Simulation summary

RPBE + a wind-force scattering model run on Ru (P6₃/mmc), exchange of a solute Mg atom with a neighboring Ru vacancy, jump vector (1, 1, 0) in fractional coordinates, jump length 2.7 Å (remark: the same calculation in r2SCAN missed its lab check; its sign is often wrong in transition metals) finished: electron-wind coefficient K = Z*_wind ρ for current along the jump (negative for a push along the electron flow) = 36 μΩ·cm